{"formula": "C12H8CuN4S2", "sg": "C2/c", "xc": "hybrid DFT (HSE06)", "magnitude of the largest Cu magnetic moment within atomic spheres [Bohr magnetons]": 0.74}
{"formula": "HfInH", "sg": "P-6m2", "xc": "DFT (r2SCAN)", "Hf 5d projected DOS at the Fermi level (states/eV per Hf atom)": 0.60, "In 5s projected DOS at the Fermi level (states/eV per In atom)": 0.014, "In 5p projected DOS at the Fermi level (states/eV per In atom)": 0.15, "H 1s projected DOS at the Fermi level (states/eV per H atom)": 0.004}
{"formula": "RbFeOsP2", "sg": "I-4m2", "xc": "DFT (r2SCAN)", "per-atom electron population of the occupied P(3p) states": 3.8, "mean energy of the filled phosphorus 3p states measured from the Fermi level [eV]": -3.88}
{"formula": "Zr6PdSb2", "sg": "P-62m", "xc": "DFT (r2SCAN)", "Sb quadrupolar coupling constant C_Q (absolute value) [MHz]": 26.1, "max. NQR freq. (Sb) [MHz]": 7.83}